Calculations on VSe2 (P-3m1) (spins alternating (10-11) planes) with vdW-DF-C09 (remark: doubtful) yield a net magnetic moment μ of 0.00 Bohr magnetons per atom.
Calculations on AuCaP (P63/mmc, No. 194) with DFT (LDA) yield a computed E_gap of 0.00 eV.
With DFT-r2SCAN, we obtain for Zr2HfGe2 (P3m1, No. 156) a density of states N(E) averaged over approximately EF ± 0.2 eV of 0.570 states/eV per atom.
Calculations on LaMn2GeSi (I4mm) (spins alternating (001) planes) with mBEEF (remark: doubtful: it includes the strain energy of another functional's geometry) yield an energy relative to the FM-initialized state of -9.84 meV per Mn atom.
With DFT (LDA), we obtain for InRhFeHf (P-42m, No. 111) a density of states N(E) averaged over approximately EF ± 0.4 eV of 0.573 states/eV per atom.
With r2SCAN+rVV10, we obtain for MnS2 (P63mc, No. 186) (biaxially strained by -1.2% in the (0001) plane) a net magnetic moment μ of 1.00 Bohr magnetons per atom.
Calculations on Co4Ta3Ge4 (Immm, No. 71) with DFT-PBEsol yield a V/N of 13.6 Å³ per atom.
With r2SCAN+SOC, we obtain for Cu2Rh4Sc2B (I4/mmm, No. 139) a density of states N(E) averaged over approximately EF ± 0.2 eV of 0.255 states/eV per atom.